Computed values

When HfSnS2Se2 (Pm) is calculated with PET-OMat-S+D3(BJ) (machine-learned potential), the lowest optical phonon at the zone centre (negative if imaginary) is 46.63 cm⁻¹.